Calculated properties

A Zn atom (bonded to 4 O; 3.34 Å from the defect) at interstitial H (charge -1; as a hydroxyl; nearest metals Ga at 2.2 Å, Zn at 2.3 Å, Ga at 2.7 Å, Ga at 2.7 Å and In at 3.0 Å) in amorphous InGaZnO₄ was studied in HSE06 on r²SCAN geometries (remark: such values missed their lab check; a learned potential made the glass; metals trap two of the electrons, and in HSE06 such forms are almost never as stable as charge +1), where its quadrupole coupling C_Q of ⁶⁷Zn equals -15.8 MHz.